Ba3Ag4Zn4 (Immm)
functional: r²SCAN
elastic stiffness C44: 12.4 GPa
elastic stiffness C55: 8.1 GPa
elastic stiffness C66: 7.9 GPa

Gd$_{4}$Ga$_{2}$O$_{9}$ (#14)
functional: r²SCAN
elastic stiffness C11: 200 GPa
elastic stiffness C12: 68.1 GPa
elastic stiffness C13: 78.4 GPa
elastic stiffness C22: 199 GPa
elastic stiffness C23: 85.8 GPa
elastic stiffness C33: 194 GPa

La$_{5}$InTe$_{8}$ (#82)
functional: r²SCAN+rVV10
elastic stiffness C11: 96.8 GPa
elastic stiffness C12: 24.1 GPa
elastic stiffness C13: 27.0 GPa
elastic stiffness C33: 102 GPa
elastic stiffness C44: 22.2 GPa
elastic stiffness C66: 18.7 GPa

Ti$_{2}$NiGa$_{3}$ (#25)
functional: r²SCAN
elastic stiffness C44: 69.9 GPa
elastic stiffness C55: 82.0 GPa
elastic stiffness C66: 81.4 GPa

CuMoO4-III (P-1)
functional: r²SCAN
elastic stiffness C44: 73.5 GPa
elastic stiffness C55: 62.3 GPa
elastic stiffness C66: 69.8 GPa
elastic stiffness C14: -4.4 GPa
elastic stiffness C15: -58.7 GPa
elastic stiffness C16: -33.0 GPa

SrVO$_{3}$ (#2)
functional: r²SCAN+U
elastic stiffness C44: 28.0 GPa
elastic stiffness C55: 34.1 GPa
elastic stiffness C66: 43.9 GPa
elastic stiffness C14: -1.4 GPa
elastic stiffness C15: -8.7 GPa
elastic stiffness C16: 13.7 GPa

BaPdSi$_{3}$ (#107)
functional: r²SCAN
elastic stiffness C11: 138 GPa
elastic stiffness C12: 61.3 GPa
elastic stiffness C13: 53.5 GPa
elastic stiffness C33: 120 GPa
elastic stiffness C44: 59.6 GPa
elastic stiffness C66: 45.2 GPa

Ca$_{2}$BiSnO$_{6}$ (#146)
functional: r²SCAN
elastic stiffness C15: -6.0 GPa

C$_{8}$H$_{12}$FeN$_{2}$O$_{4}$S (#26)
functional: r²SCAN+rVV10
elastic stiffness C11: 118 GPa
elastic stiffness C12: 28.4 GPa
elastic stiffness C13: 22.7 GPa
elastic stiffness C22: 45.1 GPa
elastic stiffness C23: 24.1 GPa
elastic stiffness C33: 48.3 GPa

MgHPO$_{3}$·6H$_{2}$O (#146)
functional: r²SCAN+rVV10
elastic stiffness C15: -3.2 GPa

Ru$_{3}$Al$_{2}$Si$_{3}$ (#2)
functional: r²SCAN
elastic stiffness C11: 343 GPa
elastic stiffness C12: 127 GPa
elastic stiffness C13: 118 GPa
elastic stiffness C22: 337 GPa
elastic stiffness C23: 128 GPa
elastic stiffness C33: 360 GPa

Sr$_{3}$Co$_{2}$IrO$_{9}$ (#5)
functional: r²SCAN+U
elastic stiffness C44: 57.3 GPa
elastic stiffness C55: 43.6 GPa
elastic stiffness C66: 56.3 GPa
elastic stiffness C15: 27.9 GPa
elastic stiffness C25: -16.7 GPa
elastic stiffness C35: 13.9 GPa

ZrRh3Ge2 (P63/mmc)
functional: r²SCAN
elastic stiffness C11: 327 GPa
elastic stiffness C12: 178 GPa
elastic stiffness C13: 132 GPa
elastic stiffness C33: 291 GPa
elastic stiffness C44: 70.4 GPa

BaPd$_{2}$SnS$_{4}$ (#121)
functional: r²SCAN
elastic stiffness C11: 120 GPa
elastic stiffness C12: 80.8 GPa
elastic stiffness C13: 40.9 GPa
elastic stiffness C33: 69.5 GPa
elastic stiffness C44: 17.6 GPa
elastic stiffness C66: 37.7 GPa

Y2PdZn2 (C2/m)
functional: r²SCAN
elastic stiffness C44: 33.8 GPa
elastic stiffness C55: 25.8 GPa
elastic stiffness C66: 21.1 GPa
elastic stiffness C15: 1.1 GPa
elastic stiffness C25: 7.8 GPa
elastic stiffness C35: 1.0 GPa

Co$_{2}$SbTe$_{3}$ (#6)
functional: r²SCAN
elastic stiffness C11: 156 GPa
elastic stiffness C12: 57.0 GPa
elastic stiffness C13: 48.6 GPa
elastic stiffness C22: 161 GPa
elastic stiffness C23: 31.7 GPa
elastic stiffness C33: 191 GPa